Calculated properties

1. cubic K3Sb, (110) face, t_film = 8.9 Å: PBE conduction band minimum below the vacuum level 2.70 eV; vs measured: K3Sb (cubic, Fm-3m): electron affinity = 0.9 eV (p-type photocathode)
2. rutile VO2 (space group P42/mnm), (001) face, t_film = 5.7 Å: PBEsol net spin moment 0.33 μ_B/atom